With DFT (PBEsol), we obtain for NaCl-type HfC a B<sub>0</sub> of 254 GPa. As measured, it has a bulk modulus of 241 GPa (298 K).

With MACE-MPA-0 (machine-learned potential), we obtain for ZrTaV<sub>6</sub> (Amm2, #38) a B<sub>0</sub> of 132 GPa.

Calculations on GaAl<sub>3</sub>P<sub>3</sub>As (R3m, #160) with GFN1-xTB (tight binding) yield a B<sub>0</sub> of 68 GPa.

Calculations on Sc2HfIn (P4/mmm) with HSE06 hybrid DFT yield a B<sub>0</sub> of 78 GPa.